Formula; Space group; Case; Theory; Remark; Result
cubic Y2O3; Ia-3; Ge on Y's site next to a vacancy of O, charge -1, on the Y site with 6 O at 2.25 to 2.33 Å, atom: Y with 5 O at 2.13 to 2.38 Å, 2.4 Å from the defect; DFT (r2SCAN); -; "Bader charge of Y (ground state) 2.14 e; change in the Bader charge of Y (from the perfect crystal) -0.06 e"
one Y atom on free-standing monolayer h-BN with a Stone-Wales defect; -; where it lands from below; r²SCAN+rVV10; the atom heals the defect; "Bader charge of Y 1.05 e; Hirshfeld moment of Y 0.86 μB; net spin moment 1 μB; shortest Y-N distance 2.39 Å; shortest Y-B distance 2.40 Å"
interstitial Y atom in organosilicate glass (SiCOH) with CH3:Si = 1:1; -; total cell charge +1, mean over cells of the lowest-energy site; DFT (r2SCAN); the glass is a bond-switching model; "Bader charge of Y 2.30 e; net spin moment 0.0 μB"
Os; P63/mmc; Y on Os's site; DFT (r2SCAN); -; "Bader charge of Y 1.51 e; magnetic moment of Y 0 μB; relaxation volume 8.8 Å³; shortest Y-Os distance 2.77 Å"